Calculated properties

Formula	Space group	Case	Theory	Remark	Result
ordered In0.25Ga0.75P0.25Sb0.75	P3m1, No. 156	-3% uniaxial strain along [1-100]	r2SCAN meta-GGA	without LO-TO splitting	highest phonon wavenumber at q = 0 (without LO–TO splitting) 321 cm⁻¹
HgCu4	I4/m, No. 87	-	HISS	-	calculated band gap 0.00 eV
LaYSc2Sb2	Imma, No. 74	-	rSCAN	doubtful: it includes the strain energy of another functional's geometry	enthalpy of formation -1.00 eV/atom
Zr3Pd4As4	I-42m, No. 121	-	HSE06 hybrid DFT	-	CBM effective mass 0.39 m0